TiN (100), bare, reaction Ru(cymene)(chd) → Ru(chd)* + cymene* (Ru(cymene)(chd) = (1,3-cyclohexadiene)(p-cymene)ruthenium) at a full inhibitor layer of aniline (bound by aniline → C6H6N* + ½ H2; 4.5 per nm²), less one molecule per cell,, 1.78 nm² supercell by r2SCAN+rVV10 (remark: not checked against measurements; from a constrained structure, not a true saddle; its electronic state is in doubt; the inhibitors move aside, over an unknown barrier) -> activation energy from the adsorbed state 5.41 eV
α-cristobalite SiO$_{2}$(101) with a surface NH$_{2}$ density of 4.9 nm⁻², reaction Mo(CO)6 → MoC6O6(NH2)* (in which the surface's Si-N bond parts, with what it took from the surface in brackets), 1.63 nm² supercell by ωB97M-V//r2SCAN+rVV10 (remark: r2SCAN+rVV10 missed its lab check on barriers; the slab has a lower form; the surface is metastable, as it has a lower form) -> activation energy from the adsorbed state 1.76 eV, TS energy relative to separated reactants 1.23 eV